First-principles data

vdW-DF2 predicts that Mo3WPt4 (Fmm2, no. 42) has a volume of 16.7 Å^3/atom.

MACE-MPA-0 (machine-learned potential) gives Si4CSnGe2 (Cm, no. 8) a volume of 19.8 Å^3/atom.

PBEsol gives Ti2HgBr4 (C2/m, no. 12) a volume of 27.9 Å^3/atom.

MACE-MPA-0 (machine-learned potential) predicts that Mg3CdZn2Te6 (Cm, no. 8) has a volume of 33.4 Å^3/atom.

r²SCAN+D3(BJ) predicts that InB3N3P (Amm2, no. 38) has a volume of 19.2 Å^3/atom.

MACE-MPA-0 (machine-learned potential) gives HfTi2N (Cmmm) a volume of 15.0 Å^3/atom.

r2SCAN gives A15 W3Si (Pm-3n) a volume of 14.8 Å^3/atom.

PET-OMAD-S (machine-learned potential) gives BaSr2In3Sn3H3 (R3, no. 146) a volume of 24.4 Å^3/atom.

PET-OMat-S (machine-learned potential) predicts that Al6B2N2AsP5 (P1, no. 1) has a volume of 16.1 Å^3/atom.

PET-OMat-S (machine-learned potential) predicts that CsRbK2Pt2Te4 (C2, no. 5) has a volume of 36.1 Å^3/atom.

PBEsol predicts that BaSn2Ge (I-42m, no. 121) has a volume of 28.1 Å^3/atom.

LDA gives Sc4CS3 (I4/mmm, no. 139) a volume of 15.5 Å^3/atom.